| formula | system | method | shortest bond from adsorbate N to surface Pd [Å] |
|---|---|---|---|
| N2H4 adsorbed on bare Pd(111) | coverage 0.95 per nm², intact | RPBE | 2.17 |